First-principles data

We ran r²SCAN on AcCd$_5$ (P6/mmm) and found that its optical reflectivity R at 450 nm is 68 %, its optical reflectivity R at 550 nm is 69 %, its optical reflectivity R at 633 nm is 64 % and its optical reflectivity R at 650 nm is 63 %.
When Ti3Mn2In (P4/mmm) is calculated with r²SCAN, the optical reflectivity R at 450 nm is 61 %, the optical reflectivity R at 550 nm is 60 %, the optical reflectivity R at 633 nm is 57 % and the optical reflectivity R at 650 nm is 57 %.
We ran r²SCAN on Sc$_2$TaNbC$_4$ (P2/m) and found that its optical reflectivity R at 450 nm is 40 %, its optical reflectivity R at 550 nm is 45 %, its optical reflectivity R at 633 nm is 47 % and its optical reflectivity R at 650 nm is 47 %.
We ran r²SCAN on Sc6C2NS2 (C2/m) and found that its optical reflectivity R at 450 nm is 32 %, its optical reflectivity R at 550 nm is 36 %, its optical reflectivity R at 633 nm is 33 % and its optical reflectivity R at 650 nm is 32 %.
When Zr$_{12}$AuIn$_3$ (P4/mmm) is calculated with r²SCAN, the optical reflectivity R at 450 nm is 51 %, the optical reflectivity R at 550 nm is 57 %, the optical reflectivity R at 633 nm is 60 % and the optical reflectivity R at 650 nm is 61 %.
When NbFeRuPt (Pmmm) is calculated with r²SCAN, the optical reflectivity R at 450 nm is 64 %, the optical reflectivity R at 550 nm is 64 %, the optical reflectivity R at 633 nm is 62 % and the optical reflectivity R at 650 nm is 61 %.
When Sr$_3$Zn$_2$Ge$_2$ (C2/m) is calculated with r²SCAN, the optical reflectivity R at 450 nm is 41 %, the optical reflectivity R at 550 nm is 45 %, the optical reflectivity R at 633 nm is 46 % and the optical reflectivity R at 650 nm is 46 %.
We ran r²SCAN on AgGa$_6$Al$_{12}$ (R$\bar{3}$) and found that its optical reflectivity R at 450 nm is 87 %, its optical reflectivity R at 550 nm is 88 %, its optical reflectivity R at 633 nm is 88 % and its optical reflectivity R at 650 nm is 88 %.
We ran r²SCAN on SrNi$_2$Ir (R3m) and found that its optical reflectivity R at 450 nm is 51 %, its optical reflectivity R at 550 nm is 55 %, its optical reflectivity R at 633 nm is 58 % and its optical reflectivity R at 650 nm is 59 %.
When PdSbF$_6$ (Fm$\bar{3}$m) is calculated with r²SCAN, the optical reflectivity R at 450 nm is 5 %, the optical reflectivity R at 550 nm is 2 %, the optical reflectivity R at 633 nm is 2 % and the optical reflectivity R at 650 nm is 3 %.
When MgRhPtIn (F$\bar{4}$3m) is calculated with r²SCAN, the optical reflectivity R at 450 nm is 47 %, the optical reflectivity R at 550 nm is 46 %, the optical reflectivity R at 633 nm is 54 % and the optical reflectivity R at 650 nm is 55 %.
When SrMgNi$_4$ (F$\bar{4}$3m) is calculated with r²SCAN, the optical reflectivity R at 450 nm is 48 %, the optical reflectivity R at 550 nm is 60 %, the optical reflectivity R at 633 nm is 62 % and the optical reflectivity R at 650 nm is 63 %.
We ran r²SCAN on ScFePd$_6$ (P4/mmm) and found that its optical reflectivity R at 450 nm is 64 %, its optical reflectivity R at 550 nm is 57 %, its optical reflectivity R at 633 nm is 51 % and its optical reflectivity R at 650 nm is 51 %.
We ran r²SCAN on BaPt$_4$Al$_6$ (P$\bar{6}$m2) and found that its optical reflectivity R at 450 nm is 49 %, its optical reflectivity R at 550 nm is 54 %, its optical reflectivity R at 633 nm is 63 % and its optical reflectivity R at 650 nm is 64 %.
When La9Co2In3 (P-3m1) is calculated with r²SCAN, the optical reflectivity R at 450 nm is 49 %, the optical reflectivity R at 550 nm is 54 %, the optical reflectivity R at 633 nm is 55 % and the optical reflectivity R at 650 nm is 55 %.
When Ti6ZnSn (P-6m2) is calculated with r²SCAN, the optical reflectivity R at 450 nm is 52 %, the optical reflectivity R at 550 nm is 55 %, the optical reflectivity R at 633 nm is 58 % and the optical reflectivity R at 650 nm is 57 %.
We ran r²SCAN on Sc$_5$Rh$_4$Si$_6$ (Immm) and found that its optical reflectivity R at 450 nm is 47 %, its optical reflectivity R at 550 nm is 45 %, its optical reflectivity R at 633 nm is 42 % and its optical reflectivity R at 650 nm is 42 %.
When BaSrAl4 (Imm2) is calculated with r²SCAN, the optical reflectivity R at 450 nm is 62 %, the optical reflectivity R at 550 nm is 61 %, the optical reflectivity R at 633 nm is 57 % and the optical reflectivity R at 650 nm is 57 %.
We ran r²SCAN on SrLaPd$_4$ (F$\bar{4}$3m) and found that its optical reflectivity R at 450 nm is 43 %, its optical reflectivity R at 550 nm is 50 %, its optical reflectivity R at 633 nm is 58 % and its optical reflectivity R at 650 nm is 56 %.
When Rh$_2$PtGe$_4$ (C2/m) is calculated with r²SCAN, the optical reflectivity R at 450 nm is 48 %, the optical reflectivity R at 550 nm is 50 %, the optical reflectivity R at 633 nm is 52 % and the optical reflectivity R at 650 nm is 52 %.
When YIr6B5 (C2/m) is calculated with r²SCAN, the optical reflectivity R at 450 nm is 49 %, the optical reflectivity R at 550 nm is 51 %, the optical reflectivity R at 633 nm is 52 % and the optical reflectivity R at 650 nm is 52 %.
When LaIrSiN (P4/nmm) is calculated with r²SCAN, the optical reflectivity R at 450 nm is 35 %, the optical reflectivity R at 550 nm is 29 %, the optical reflectivity R at 633 nm is 29 % and the optical reflectivity R at 650 nm is 30 %.
We ran r²SCAN on SrMgPtZn$_2$ (Imm2) and found that its optical reflectivity R at 450 nm is 57 %, its optical reflectivity R at 550 nm is 68 %, its optical reflectivity R at 633 nm is 73 % and its optical reflectivity R at 650 nm is 73 %.
We ran r²SCAN on GdPt (Pnma) and found that its optical reflectivity R at 450 nm is 48 %, its optical reflectivity R at 550 nm is 44 %, its optical reflectivity R at 633 nm is 43 % and its optical reflectivity R at 650 nm is 43 %.
When La$_6$NiRuIn$_2$ (R$\bar{3}$) is calculated with r²SCAN, the optical reflectivity R at 450 nm is 47 %, the optical reflectivity R at 550 nm is 59 %, the optical reflectivity R at 633 nm is 57 % and the optical reflectivity R at 650 nm is 57 %.
When cubic perovskite CaPdH$_3$ is calculated with r²SCAN, the optical reflectivity R at 450 nm is 22 %, the optical reflectivity R at 550 nm is 24 %, the optical reflectivity R at 633 nm is 64 % and the optical reflectivity R at 650 nm is 75 %.
When Mg$_5$Pd$_4$In$_4$ (I4/m) is calculated with r²SCAN, the optical reflectivity R at 450 nm is 68 %, the optical reflectivity R at 550 nm is 62 %, the optical reflectivity R at 633 nm is 71 % and the optical reflectivity R at 650 nm is 72 %.
When Ca3Rh4Sn2 (C2/m) is calculated with r²SCAN, the optical reflectivity R at 450 nm is 50 %, the optical reflectivity R at 550 nm is 53 %, the optical reflectivity R at 633 nm is 55 % and the optical reflectivity R at 650 nm is 55 %.
We ran r²SCAN on Nb$_{11}$W$_5$ (Pm$\bar{3}$m) and found that its optical reflectivity R at 450 nm is 55 %, its optical reflectivity R at 550 nm is 56 %, its optical reflectivity R at 633 nm is 57 % and its optical reflectivity R at 650 nm is 58 %.
We ran r²SCAN on ZrNb$_2$Mo (Immm) and found that its optical reflectivity R at 450 nm is 54 %, its optical reflectivity R at 550 nm is 57 %, its optical reflectivity R at 633 nm is 61 % and its optical reflectivity R at 650 nm is 61 %.
When Mo$_2$IrB$_2$ (Pnnm) is calculated with r²SCAN, the optical reflectivity R at 450 nm is 54 %, the optical reflectivity R at 550 nm is 62 %, the optical reflectivity R at 633 nm is 66 % and the optical reflectivity R at 650 nm is 66 %.
When MgHfPt4Si2 (Amm2) is calculated with r²SCAN, the optical reflectivity R at 450 nm is 46 %, the optical reflectivity R at 550 nm is 45 %, the optical reflectivity R at 633 nm is 50 % and the optical reflectivity R at 650 nm is 50 %.